Computed values

Experimentally, NaI (Fm-3m) has a band gap of 5.8 eV. According to r2SCAN meta-GGA, sodium iodide in Fm-3m, #225 has a calculated smallest direct gap of 4.471 eV.
According to DFT (PBEsol), ZrVCl6 in Fm-3m, #225 (remark: not the ground state) has a magnetic moment of 0.38 μB per atom.
According to DFT (PBE), HfAlCSi in R3m, #160 has a formation energy of -0.28 eV per atom.
At the DFT-LDA level, Li4SrP2 in R-3m, #166 shows a calculated band gap of 0.82 eV.
At the SevenNet-l3i5 (machine-learned potential) level, Cd2SeTe in R3m (on the lattice of Hg2SeTe) shows a lowest optical phonon at the zone centre (negative if imaginary) of 31.15 cm⁻¹.
At the DFT (PBE) level, InGa2AlO6 in Cm, #8 (at p = 9 GPa) shows a volume of 10.4 Å³ per atom.
At the r2SCAN meta-GGA level, MoCo in R-3m, #166 (lattice fixed to that of MoRu) shows a magnetic moment of 0.89 μB per atom.
At the DFT (PBE) level, Ba4SrZr5O15 in Cmmm (+1.5% biaxial strain in the (001) plane) shows an electron effective mass of 0.53 electron masses.
According to SCAN, ZnPt3 in P4/mmm, #123 (lattice fixed to that of FePt3) has a density of states within about 0.4 eV of the Fermi level of 0.654 states/eV per atom.
According to DFT (PBEsol), In4NSb3 in P-4m2 has a bulk modulus of 54 GPa.
According to SevenNet-0 (machine-learned potential), ZnHgS2 in P-4m2, #115 has a lowest optical phonon at the zone centre (negative if imaginary) of 51.91 cm⁻¹.
At the PET-MAD-S 1.6+D3(BJ) (machine-learned potential) level, Li2TiWF12 in R-3m, #166 (biaxially strained by +1.5% in the (0001) plane) shows an energy relative to the unstrained cell of 1.191 meV/atom and a mean in-plane stress, positive in tension of 0.814 GPa.